DFT results

pair of neutral Nb and La atoms in vacuum, sign convention: + for a positive La end, state: lowest found | scalar-relativistic r²SCAN | dipole moment function μ(R) at R = 1.4 Å 1.13 D | dipole moment function μ(R) at R = 1.5 Å 1.13 D | dipole moment function μ(R) at R = 1.6 Å 1.12 D | dipole moment function μ(R) at R = 1.8 Å 1.43 D | dipole moment function μ(R) at R = 2 Å 2.11 D | dipole moment function μ(R) at R = 2.2 Å 3.78 D
asymmetric Σ9 (111)/(-1-15) grain boundary in FCC Al with tilt axis [1-10] | PBEsol + Landauer transport (remark: the same calculation in r2SCAN missed its lab check) | RA 0.288 fΩ m² | 1 − T̄ for electrons incident from the (111) grain (T̄ = mean transmission probability) 28.7 % | 1 − T̄ for electrons incident from the (-1-15) grain (T̄ = mean transmission probability) 31.7 % | area-normalized Landauer conductance 1.047 ×10¹⁵ S/m²
Cu (copper) in Fm-3m, cubic, pair of substitutional Ag and Cl atoms on the Cu sublattice, supercell size: 108 sites | r2SCAN meta-GGA (remark: not checked against measurements; only an order of magnitude, with no vibrational entropy) | log₁₀ K_eq for the pairing reaction X + Y ⇌ XY at 100 °C (dilute limit, concentrations normalized per host atom) 2.7 | log₁₀ K_eq for the pairing reaction X + Y ⇌ XY at 400 °C (dilute limit, concentrations normalized per host atom) 2.1
gaseous RuOCl⁻, quintet, anion of: chlorooxoruthenium | r²SCAN-D4//ωB97X-D3(BJ) | electronic energy of the triplet state with respect to the quintet state 0.43 eV